MnRuAs2 in Pmc21 by r2SCAN → calculated density 8.14 g/cc, energy relative to competing phases 82 meV/atom, cohesive energy E$_c$ 4.16 eV/atom, electronic DOS g(E$_F$) 0.43 per eV per atom
Sr2TaO4 in I4/mmm by r2SCAN+rVV10 → calculated density 6.91 g/cc, energy relative to competing phases 82 meV/atom, cohesive energy E$_c$ 6.50 eV/atom, electronic DOS g(E$_F$) 0.27 per eV per atom